When Sr₂Ca₂Al₆O₁₃ (Fmm2) is calculated with DFT-PBEsol, the ΔE_mix vs. I4̄3m Ca₄Al₆O₁₃ and I4̄3m Sr₄Al₆O₁₃ is 3.656 meV per atom.